Calculated properties

crystal  case  method  remark  result
polar orthorhombic Hf$_{0.5}$Zr$_{0.5}$O$_{2}$ (space group 29) with cation-site Sc at 12.5% and compensating O vacancies on 3.12% of the O sublattice  (001) film, -2% biaxial strain, Hf$_{14}$Zr$_{14}$Sc$_{4}$O$_{62}$ SQS cell, homogeneous polarization switching with polar and spacer layers interchanged  r²SCAN+rVV10  the polar phase is strongly distorted  transition-state cell volume normalised by the number of cation sites 32.50 Å³; calculated electronic band gap (at the transition state) 4.2 eV
La,V-codoped polar orthorhombic Hf$_{0.5}$Zr$_{0.5}$O$_{2}$ (Pca2₁) with 9.38% La and 9.38% V on the cation sites  zero pressure, one Hf$_{13}$Zr$_{13}$La$_{3}$V$_{3}$O$_{64}$ SQS  r²SCAN+rVV10  the polar phase is strongly distorted  cell volume per cation 34.91 Å³; average anion off-centring along the polar direction, relative to the fluorite sites 0.171 Å
(Be, Hf)-codoped w-AlN with Be on 8.33% and Hf on 8.33% of cation sites  zero stress, single Al$_{40}$Be$_{4}$Hf$_{4}$N$_{48}$ SQS, homogeneous polarization switching via the nonpolar h-BN-like phase  r²SCAN+rVV10  -  transition-state cell volume normalised by the number of cation sites 19.94 Å³; saddle-point c/a ratio 1.284; calculated electronic band gap (at the transition state) 2.6 eV
non-polar orthorhombic (Pbcn) Hf0.5Zr0.5O2 with Ta on 12.5% of the cation sites and N on 6.25% of the anion sites  stress-free, one quasi-random Hf14Zr14Ta4O60N4 cell  r²SCAN+rVV10  -  cell volume per cation 36.22 Å³
(Ga, Lu) co-doped layered hexagonal AlN with 4.17% Ga and 4.17% Lu on the cation sites, layers held flat  zero pressure, one Al$_{44}$Ga$_{2}$Lu$_{2}$N$_{48}$ SQS  r²SCAN+rVV10  -  cell volume per cation 19.97 Å³; c/a axial ratio 1.263
(In, La)-codoped w-AlN with In on 16.7% and La on 16.7% of cation sites  zero stress, single Al$_{32}$In$_{8}$La$_{8}$N$_{48}$ SQS, homogeneous polarization switching via the nonpolar h-BN-like phase  r²SCAN+rVV10  -  transition-state cell volume normalised by the number of cation sites 25.01 Å³; saddle-point c/a ratio 1.352; calculated electronic band gap (at the transition state) 1.7 eV
(Zn, W)-codoped w-GaN with Zn on 12.5% and W on 4.17% of cation sites  cell relaxed to zero stress, single Ga$_{40}$Zn$_{6}$W$_{2}$N$_{48}$ SQS, lowest-energy polarization inversion path found with no imposed uniformity, 48 f.u.  r²SCAN+rVV10  -  transition-state cell volume normalised by the number of cation sites 23.56 Å³; saddle-point c/a ratio 1.639; calculated electronic band gap (at the transition state) 1.4 eV
(Sr, Nb)-codoped t-Hf$_{0.5}$Zr$_{0.5}$O$_{2}$ (P42/nmc) with dopants on 6.25% and 12.5% of cation sites, respectively  zero pressure, one Hf$_{13}$Zr$_{13}$Nb$_{4}$Sr$_{2}$O$_{64}$ SQS  r²SCAN+rVV10  the tetragonal cell is distorted, and is tetragonal only on average  cell volume per cation 34.41 Å³
polar orthorhombic HfO$_{2}$ (space group 29) with cation-site Sc at 6.25% and compensating O vacancies on 1.56% of the O sublattice  (001) film, -2% biaxial strain, Hf$_{30}$Sc$_{2}$O$_{63}$ SQS cell, homogeneous polarization switching with polar and spacer layers interchanged  r²SCAN+rVV10  -  transition-state cell volume normalised by the number of cation sites 32.18 Å³; calculated electronic band gap (at the transition state) 4.5 eV
(Na, Sc)-codoped w-ZnO with Na on 8.33% and Sc on 8.33% of cation sites  zero stress, single Zn$_{40}$Na$_{4}$Sc$_{4}$O$_{48}$ SQS, homogeneous polarization switching via the nonpolar h-BN-like phase  r²SCAN+rVV10  -  transition-state cell volume normalised by the number of cation sites 23.14 Å³; saddle-point c/a ratio 1.306; calculated electronic band gap (at the transition state) 1.5 eV
polar orthorhombic (Pca21) Hf0.75Zr0.25O2 with Ca on 6.25% of the cation sites and compensating vacancies on 3.12% of the O sites  stress-free, one quasi-random Hf23Zr7Ca2O62 cell  r²SCAN+rVV10  -  cell volume per cation 33.63 Å³; average anion off-centring along the polar direction, relative to the fluorite sites 0.268 Å
wurtzite ZnO with Ca on 25% of the cation sites  (0001) film at +3% biaxial strain, one quasi-random Zn36Ca12O48 cell, lowest unconstrained path found for polarization reversal in 48 formula units  r²SCAN+rVV10  -  transition-state cell volume normalised by the number of cation sites 25.76 Å³; saddle-point c/a ratio 1.422; calculated electronic band gap (at the transition state) 1.9 eV
polar orthorhombic HfO$_{2}$ (Pca2₁) with N on 3.12% of anion sites, charge-compensated by vacancies on 1.56% of O sites  (001) thin film biaxially strained by -2%, Hf$_{32}$O$_{61}$N$_{2}$ simulation cell  r²SCAN+rVV10  -  cell volume per cation 32.32 Å³; average anion off-centring along the polar direction, relative to the fluorite sites 0.286 Å; σ$_{∥}$ (mean in-plane stress, tensile positive) -10.5 GPa
wurtzite AlN with Mg on 16.7% of the cation sites and Hf on 16.7% of the cation sites  (0001) film at -2% biaxial strain, one quasi-random Al32Mg8Hf8N48 cell, lowest unconstrained path found for polarization reversal in 48 formula units  r²SCAN+rVV10  -  transition-state cell volume normalised by the number of cation sites 22.80 Å³; saddle-point c/a ratio 1.651; calculated electronic band gap (at the transition state) 2.7 eV
cadmium-doped ZnS, rocksalt phase, doping level 50% of cation sites  zero pressure, one Zn$_{24}$Cd$_{24}$S$_{48}$ SQS  r²SCAN+rVV10  -  cell volume per cation 38.21 Å³
Sr/Zr co-doped zinc-blende AlN (12.5% Sr and 12.5% Zr, as fractions of cation sites)  zero pressure, one Al$_{36}$Sr$_{6}$Zr$_{6}$N$_{48}$ SQS  r²SCAN+rVV10  -  cell volume per cation 24.03 Å³
P-substituted zinc blende GaN (4.17% of anion sites)  relaxed lattice, Ga$_{48}$P$_{2}$N$_{46}$ simulation cell  r²SCAN+rVV10  -  cell volume per cation 23.21 Å³
Be/Hf co-doped zinc-blende AlN (25% Be and 25% Hf, as fractions of cation sites)  zero pressure, one Al$_{24}$Be$_{12}$Hf$_{12}$N$_{48}$ SQS  r²SCAN+rVV10  -  cell volume per cation 21.69 Å³
polar orthorhombic ZrO$_{2}$ (space group 29) with cation-site Ga at 12.5% and compensating O vacancies on 3.12% of the O sublattice  ε$_{xx}$ = ε$_{yy}$ = 0% referred to the polar phase's (111) plane, this phase's own lowest-energy orientation, one SQS realization, Zr$_{28}$Ga$_{4}$O$_{62}$  r²SCAN+rVV10  the best-oriented polar phase is strongly distorted  cell volume per cation 33.72 Å³; σ$_{∥}$ (mean in-plane stress, tensile positive) 0.2 GPa
polar orthorhombic Hf$_{0.5}$Zr$_{0.5}$O$_{2}$ (space group 29) with cation-site Pr at 12.5% and compensating O vacancies on 3.12% of the O sublattice  zero pressure, one Hf$_{14}$Zr$_{14}$Pr$_{4}$O$_{62}$ SQS  r²SCAN+rVV10  -  cell volume per cation 34.81 Å³; average anion off-centring along the polar direction, relative to the fluorite sites 0.244 Å
polar orthorhombic Hf$_{0.25}$Zr$_{0.75}$O$_{2}$ (space group 29) with cation-site Ba at 6.25% and compensating O vacancies on 3.12% of the O sublattice  fully relaxed, one Zr$_{23}$Hf$_{7}$Ba$_{2}$O$_{62}$ SQS, uniform shift-across (SA) switching path through Pbcm, O passing through the cation planes  r²SCAN+rVV10  -  transition-state cell volume normalised by the number of cation sites 33.84 Å³; calculated electronic band gap (at the transition state) 3.9 eV
layered hexagonal (held flat) Al0.67Sc0.33N with C on 4.17% of the anion sites and O on 4.17% of the anion sites  zero pressure, one Al$_{32}$Sc$_{16}$C$_{2}$N$_{44}$O$_{2}$ SQS  r²SCAN+rVV10  -  cell volume per cation 21.95 Å³; c/a axial ratio 1.264
polar orthorhombic ZrO$_{2}$ (space group 29) with cation-site Nd at 6.25% and compensating O vacancies on 1.56% of the O sublattice  (001) film, in-plane biaxial strain -2%, a single quasi-random Zr$_{30}$Nd$_{2}$O$_{63}$ configuration  r²SCAN+rVV10  -  cell volume per cation 33.55 Å³; average anion off-centring along the polar direction, relative to the fluorite sites 0.291 Å; σ$_{∥}$ (mean in-plane stress, tensile positive) -8.9 GPa
rocksalt-structured AlN with 12.5% of its cation sites taken by Ca and 12.5% by Sn  zero pressure, one Al$_{36}$Ca$_{6}$Sn$_{6}$N$_{48}$ SQS  r²SCAN+rVV10  -  cell volume per cation 19.01 Å³
non-polar orthorhombic (Pbcn) HfO2 with Lu on 6.25% of the cation sites and compensating vacancies on 1.56% of the O sites  clamped to the polar phase's (001) plane at -2% biaxial strain, in its own lowest orientation, one quasi-random Hf30Lu2O63 cell  r²SCAN+rVV10  -  cell volume per cation 35.81 Å³; σ$_{∥}$ (mean in-plane stress, tensile positive) -3.3 GPa
(Li, Si) co-doped layered hexagonal AlN with 12.5% Li and 25% Si on the cation sites, layers held flat  zero pressure, one Al$_{30}$Si$_{12}$Li$_{6}$N$_{48}$ SQS  r²SCAN+rVV10  -  cell volume per cation 18.95 Å³; c/a axial ratio 1.233
HfO$_{2}$ (Pbcn, SG 60) with lanthanum at 6.25% of cation sites, charge neutrality being kept by oxygen vacancies at 1.56% of oxygen sites  ε$_{xx}$ = ε$_{yy}$ = -2% referred to the polar phase's (001) plane, this phase's own lowest-energy orientation, one SQS realization, Hf$_{30}$La$_{2}$O$_{63}$  r²SCAN+rVV10  -  cell volume per cation 36.28 Å³; σ$_{∥}$ (mean in-plane stress, tensile positive) -2.9 GPa
polar orthorhombic HfO$_{2}$ (space group 29) with cation-site Gd at 6.25% and compensating O vacancies on 1.56% of the O sublattice  (001) film, 0% biaxial strain, one Hf$_{30}$Gd$_{2}$O$_{63}$ SQS, lowest-barrier unconstrained switching path found, 32 f.u.  r²SCAN+rVV10  4f levels left out  transition-state cell volume normalised by the number of cation sites 33.66 Å³; calculated electronic band gap (at the transition state) 4.2 eV
(Mg, Si)-codoped w-AlN with Mg on 8.33% and Si on 8.33% of cation sites  (0001) thin film, in-plane biaxial strain +3%, one Al$_{40}$Mg$_{4}$Si$_{4}$N$_{48}$ quasirandom supercell, homogeneous ferroelectric switching along the path through the planar h-BN-like configuration  r²SCAN+rVV10  -  transition-state cell volume normalised by the number of cation sites 18.87 Å³; saddle-point c/a ratio 1.327; calculated electronic band gap (at the transition state) 3.8 eV
antipolar Pbca phase of Hf$_{0.5}$Zr$_{0.5}$O$_{2}$ with 6.25% Ce substitution on the cation sublattice  ε$_{xx}$ = ε$_{yy}$ = +3% referred to the polar phase's (001) plane, this phase's own lowest-energy orientation, one SQS realization, Hf$_{15}$Zr$_{15}$Ce$_{2}$O$_{64}$  r²SCAN+rVV10  -  cell volume per cation 34.82 Å³; σ$_{∥}$ (mean in-plane stress, tensile positive) 11.0 GPa
Ge,Ce-codoped polar orthorhombic ZrO$_{2}$ (Pca2₁) with 6.25% Ge and 6.25% Ce on the cation sites  zero pressure, one Zr$_{28}$Ge$_{2}$Ce$_{2}$O$_{64}$ SQS  r²SCAN+rVV10  -  cell volume per cation 34.33 Å³; average anion off-centring along the polar direction, relative to the fluorite sites 0.215 Å
rock salt ZnO with Na on 4.17% of the cation sites and Ga on 4.17% of the cation sites  stress-free, one quasi-random Zn44Na2Ga2O48 cell  r²SCAN+rVV10  -  cell volume per cation 19.32 Å³